First-principles data

silver thallium titanium sulfide (Ag3TlTiS4) (No. 215) was studied in PET-OMAD-S (machine-learned potential), where its longitudinal speed of sound in a polycrystal equals 2.992 km/s, its transverse speed of sound in a polycrystal equals 0.845 km/s and its elastic Debye temperature equals 98.42 K.

VTi3C2P2 (No. 187) (P-6m2 order with 20% unlike pairs) was studied in PBEsol, where its longitudinal speed of sound in a polycrystal equals 8.708 km/s, its transverse speed of sound in a polycrystal equals 4.978 km/s and its elastic Debye temperature equals 722.8 K.

Within SevenNet-l3i5 (machine-learned potential), scandium tin oxide (Sc2Sn2O7) (No. 227) is found to have a longitudinal speed of sound in a polycrystal of 7.126 km/s, a transverse speed of sound in a polycrystal of 3.862 km/s and an elastic Debye temperature of 558.2 K.

calcium cobalt oxide (Ca3CoO) (No. 221) was studied in HSE06 (remark: doubtful), where its longitudinal speed of sound in a polycrystal equals 5.535 km/s, its transverse speed of sound in a polycrystal equals 3.264 km/s and its elastic Debye temperature equals 382.0 K.